First-principles data

Crystal, Functional, Remark, Result
junction between ZnMgSe (75% Zn) and AlPSb (12.5% Sb) on AlAs0.5625P0.4375(110), HSE06 with spin–orbit coupling, -, valence-band edge of the first layer above that of the second layer -0.621 eV; calculated E_g(first layer) 2.54 eV; calculated E_g(second layer) 1.74 eV
I4/mcm W5Si3(101) on I-42d CuBS2(101), r2SCAN+rVV10, this method failed a lab check: work of separation, separation work 2.26 J/m2